DFT results

compound & space group & theory & remark & mixing energy relative to LaB3C3 and YB3C3 in the R3m structure [meV atom⁻¹] \\
\hline
LaYB6C6 & R3m & optB88-vdW & doubtful: it includes the strain energy of another functional's geometry & 43.88 \\